When the gas-phase dissociative ionization e⁻ + TeH(NMe2) → Te(NMe2) + H⁺ + 2 e⁻ is calculated with CCSD(T)//ωB97X-D3(BJ) (remark: not checked against measurements), the thermochemical threshold energy at 0 K is 16.15 eV.
We ran optB88-vdW//r2SCAN+rVV10 on the reaction MoCp2H2 → MoH(C5H5)2* + H* (MoCp2H2 = bis(cyclopentadienyl)dihydridomolybdenum) at a full inhibitor layer of butanethiol (bound by BuSH → C4H9S* + ½ H2; 5.9 per nm²) on bare Mo(110) (1.54 nm² cell) (remark: not checked against measurements; the inhibitors move aside, over an unknown barrier; the top may be a constrained point on the way into the layer) and found that its transition-state energy (relative to the separated reactants) is 3.38 eV and its shift of the transition-state energy by the inhibitor (inhibited less uninhibited surface, each at its best site) is 6.13 eV.
When an isolated neutral Cr–I atom pair (lowest electronic state found, relative to the separated-atom limit) is calculated with scalar-relativistic r2SCAN (remark: not checked against measurements), the interaction energy (1.3 Å apart) is 49.87 eV, the interaction energy (1.4 Å apart) is 33.11 eV, the interaction energy (1.5 Å apart) is 21.56 eV, the interaction energy (1.6 Å apart) is 13.56 eV, the interaction energy (1.8 Å apart) is 4.207 eV and the interaction energy (2 Å apart) is -0.186 eV.
When the C self-interstitial in 4H-carborundum [#186] (ground-state structure at each charge state q) is calculated with r²SCAN (remark: the spin is unsure; not checked against measurements), the transition level above valence band (+1/0) is 1.08 eV, the pressure coefficient of the transition level's height above the valence band (+1/0) is 8 meV/GPa and the pressure coefficient of the transition level's depth below the conduction band (+1/0) is -6 meV/GPa.